We ran MACE-MPA-0 (machine-learned potential) on Bi2Sr3 (R-3c, no. 167) and found that its heat of formation is -0.8 eV atom⁻¹.
We ran PBEsol+D3(BJ) on ordered In0.5Al0.5As0.25Sb0.75 (Fmm2, no. 42) (remark: doubtful: it includes the strain energy of another functional's geometry) and found that its heat of formation is -0.1 eV atom⁻¹.
We ran r²SCAN+D3(BJ) on GeGaSbSe (P3m1, no. 156) and found that its heat of formation is -0.3 eV atom⁻¹.
We ran r²SCAN+rVV10 on SnSTe (P21/m, no. 11) and found that its heat of formation is -0.3 eV atom⁻¹.
When MoBaSbO6 (P-31c, no. 163) is calculated with DFT (LDA) (remark: doubtful: it includes the strain energy of another functional's geometry), the heat of formation is -2.3 eV atom⁻¹.
When Cd3Sn2Se4Te (Imm2, no. 44) is calculated with DFT-HSE06, the heat of formation is -0.4 eV atom⁻¹.
We ran DFT-r2SCAN on Ir2AlGa (Fm-3m) and found that its heat of formation is -0.7 eV atom⁻¹.
When BiNb2Te3 (P-3m1) is calculated with SCAN+rVV10, the heat of formation is 0.1 eV atom⁻¹.
When Cu4IrTi (F-43m, no. 216) is calculated with AM05, the heat of formation is -0.2 eV atom⁻¹.
When SrGeP2O8 (C2/m) is calculated with MACE-MPA-0 (machine-learned potential), the heat of formation is -2.5 eV atom⁻¹.
We ran DFT-r2SCAN on BiAg3O4 (I-42m, no. 121) and found that its heat of formation is -0.3 eV atom⁻¹.
When In3Cs3As2 (R-3m, no. 166) is calculated with DFT (LDA) (remark: doubtful: it includes the strain energy of another functional's geometry), the heat of formation is -0.2 eV atom⁻¹.